Q: What does r2SCAN+rVV10 give for Y<sub>4</sub>ScSb<sub>5</sub> [I4/m]?
A: The volume is 28.7 Å³/atom.

Q: What does r2SCAN+rVV10 give for ZnGa<sub>2</sub>Te<sub>3</sub>S [P1]?
A: The volume is 27.7 Å³/atom.

Q: What does r2SCAN+rVV10 give for Ba<sub>8</sub>Pd<sub>2</sub>Cu [C2/m]?
A: The volume is 48.2 Å³/atom.

Q: What does r2SCAN+rVV10 give for RbLiSnO<sub>2</sub> [C2/m]?
A: The volume is 18.3 Å³/atom.